First-principles data

Compound & Space group & System & Method & Near-Fermi-level density of states (DOS, window half-width ≈ 0.2 eV) [states/eV per atom] \\
\hline
Ni$_3$Zn$_3$GaSb & Amm2 & P = 8 GPa & LAK & 0.358 \\